compound  symmetry  system  functional  remark  result  experiment
AgCu2Sn  Ama2  (100) surface, 6.7 Å film  PBEsol+D3(BJ)  doubtful: it includes the strain energy of another functional's geometry  surface energy 1.8 J/m2  -
GeTe  P4/nmm  -  WC  doubtful: it includes the strain energy of another functional's geometry  energy of formation -0.1 eV/atom  GeTe (R3m): formation enthalpy = -7.8 kcal/mol (298 K)